crystal & symmetry & method & bulk modulus B [GPa] \\
\hline
Pb$_3$H$_4$Br$_2$ & P$\bar{3}$m1, trigonal & DFT (PBEsol) & 13 \\
Cd5ZnSSe5 & P3m1 & Stillinger-Weber (force field) & 59 \\
InAl2P2Sb & Cm & r2SCAN meta-GGA & 70 \\
YPo & P6$_3$/mmc, hexagonal & rev-vdW-DF2 & 55 \\
Ti2Au3 & Cmcm & PET-OMat-S (machine-learned potential) & 140 \\
Hf$_2$Sc$_3$N$_4$ & R$\bar{3}$m, rhombohedral & PET-OMAD-S (machine-learned potential) & 167 \\
Co$_3$Fe$_2$Ni$_2$ & R3m, rhombohedral & SevenNet-0 (machine-learned potential) & 175 \\
TiTaMo4 & F-43m & SevenNet-0 (machine-learned potential) & 190 \\